Simulation summary

| Crystal | Space group | System | Functional | Remark | Result |
|---|---|---|---|---|---|
| YbRu2Si2 | I4/mmm | (100) surface, 4.1 Å film | PBEsol | - | surface energy 2.26 J/m² |
| Ti8C5 | #166 | Ge substitutional on C (Ge(C)) (site 3 of 3), 1 out of 10 | optB86b-vdW | doubtful: the average over energy may be far from the value at the Fermi level itself, and can even change the other way | density of states within about 0.4 eV of the Fermi level 0.570 states/eV per atom |
| BaCaCdPAs | Cmc21 | (100) surface, 4.4 Å film | PBEsol | - | surface energy 0.82 J/m² |
| MnIr3 | #187 | (11-20) slab, d_slab = 5.4 Å | PBEsol | doubtful | density of states within about 0.2 eV of the Fermi level 1.406 states/eV per atom; spin polarisation near the Fermi level 1.81 %; largest spin moment on one atom 3.298 μB |